DFT results

ThCr2Si2-type SrCo2Si2 (I4/mmm) (lattice parameters set to LaCo2Si2 values) was studied in PBEsol, where its average DOS within approximately ±0.2 eV of the Fermi level equals 0.535 states/eV per atom.